Computed values

When one aluminum atom on free-standing monolayer 1H-WSe$_2$ with oxygen in place of one selenium of the upper face (where it lands from above, in a periodic sheet of 81 atoms) is calculated with r2SCAN+rVV10 (remark: the spin state depends on the k-mesh), the HOMO level, with the atom-side vacuum level as zero is -3.76 eV and the E$_{LUMO}$ vs. vacuum level on the side with the atom is -3.67 eV.
We ran r2SCAN+rVV10 on one Mo atom on a free-standing pristine SnS$_2$ monolayer with the octahedral 1T structure (where it lands, in a periodic sheet of 48 atoms) (remark: the spin state depends on the k-mesh) and found that its HOMO level, with the atom-side vacuum level as zero is -5.33 eV and its E$_{LUMO}$ vs. vacuum level on the side with the atom is -5.07 eV.
We ran r2SCAN+rVV10 on one Bi atom on free-standing monolayer 1H-WS2 with two neighbouring S vacancies in the upper face (where it lands from above, in a periodic sheet of 79 atoms) and found that its HOMO level, with the atom-side vacuum level as zero is -5.62 eV and its E$_{LUMO}$ vs. vacuum level on the side with the atom is -5.22 eV.
We ran HSE06+rVV10 on r2SCAN+rVV10 geometries on one Pt atom on a perfect InSe monolayer without a substrate (where it lands, in a periodic sheet of 64 atoms) and found that its HOMO level, with the atom-side vacuum level as zero is -6.28 eV and its E$_{LUMO}$ vs. vacuum level on the side with the atom is -4.13 eV.
When one Li atom on free-standing monolayer h-BN with a six-atom hole (one ring) whose 6 rim atoms each carry one H (where it lands, in a periodic sheet of 72 atoms) is calculated with r2SCAN+rVV10, the HOMO level, with the atom-side vacuum level as zero is -2.80 eV and the E$_{LUMO}$ vs. vacuum level on the side with the atom is -1.86 eV.
We ran r2SCAN+rVV10 on Co adatom on a free-standing 1T-PtS$_2$ monolayer with a nearest-neighbour S divacancy across the layer, one vacancy in the top and one in the bottom face (where it lands, in a periodic sheet of 46 atoms) and found that its HOMO level, with the atom-side vacuum level as zero is -5.83 eV and its E$_{LUMO}$ vs. vacuum level on the side with the atom is -5.05 eV.
We ran HSE06+rVV10 on r2SCAN+rVV10 geometries on one Zn atom on free-standing monolayer h-BN with a Stone-Wales defect (where it lands from above, in a periodic sheet of 72 atoms) (remark: the atom heals the defect) and found that its HOMO level, with the atom-side vacuum level as zero is -6.16 eV and its E$_{LUMO}$ vs. vacuum level on the side with the atom is -1.05 eV.
When one Ru atom on free-standing monolayer 1T-HfSe2 with one Se vacancy in the upper face (where it lands from above, in a periodic sheet of 47 atoms) is calculated with r2SCAN+rVV10, the HOMO level, with the atom-side vacuum level as zero is -5.83 eV and the E$_{LUMO}$ vs. vacuum level on the side with the atom is -4.84 eV.